Compound & Case & Theory & Remark & Result \\
\hline
clean β-Ga₂O₃(010) slab & surface Ga atom (bonded to 3 O, and to Cl of the adsorbate; level with the adsorbate-free surface's top heavy atom) beside intact adsorbed MoO2Cl2, coverage 0.73 per nm² & PBEsol ΔSCF on r2SCAN+rVV10 geometries & its lab check passed, but had no case like this; the surface is metastable, as it has a lower form; its calibration, in a metal, may not carry over; at best metastable, as a reacted form is lower & Ga 2p3/2 core ionization energy (relative to the vacuum level of the surface with no adsorbate, calibrated using one experimental peak) 1122.97 eV \\
gaseous AlH(SMe) & name: hydrido(methanethiolato)aluminium & G0W0@ωB97X-D3(BJ)//ωB97X-D3(BJ) & not checked against measurements & E_B of occupied level 1 (numbered from the HOMO, degenerate levels grouped) 8.0 eV; E_B of occupied level 2 (numbered from the HOMO, degenerate levels grouped) 9.5 eV; E_B of occupied level 3 (numbered from the HOMO, degenerate levels grouped) 10.4 eV; E_B of occupied level 4 (numbered from the HOMO, degenerate levels grouped) 10.9 eV; E_B of occupied level 5 (numbered from the HOMO, degenerate levels grouped) 12.1 eV; E_B of occupied level 6 (numbered from the HOMO, degenerate levels grouped) 12.4 eV \\
a 4-atom Zn cluster on Al(111) & lowest form found, unreacted with the surface & DFT-PBEsol & the same calculation in r2SCAN+rVV10 missed its lab check & energy gain per atom on clustering of isolated adatoms (positive if clustering is favourable) 0.33 eV; energy to remove one atom from the cluster as an isolated adatom 0.52 eV; formation energy per atom relative to the bulk metal 0.30 eV; average binding energy per atom of the supported cluster, free-atom reference (positive = bound) 1.29 eV; splitting energy into 2-atom + 2-atom adsorbed clusters 0.69 eV \\
(010) surface of YF₃ & reaction Y(Me2amd)2* + F* + H(Me2amd)(g) → Y(Me2amd)3* + HF(g) (Me2amd = N,N'-dimethylacetamidinate) at a top Y atom (originally bonded to 8 F), 1.66 nm² cell & RPBE//r2SCAN+rVV10 & not checked against measurements; a state may be metastable & reaction energy of the ligand uptake step 2.30 eV \\